Task: estimate the M11-L result for Sc5Sb4Se (I4/m) (-0.75% uniaxial strain along [100]).
Answer: density of states within about 0.2 eV of the Fermi energy 0.344 states/eV per atom

Task: estimate the optB88-vdW result for Sn₅Si₁₀C (No. 156).
Answer: density of states within about 0.4 eV of the Fermi energy 0.164 states/eV per atom

Task: estimate the OFR2 result for La₅ScSb₆ (No. 12).
Answer: density of states within about 0.4 eV of the Fermi energy 0.158 states/eV per atom

Q: What does PET-OMat-S (machine-learned potential) give for ScTaRu (Pmmm)?
A: The softest optical mode frequency at q = 0 (negative if unstable) is 75.20 cm^-1.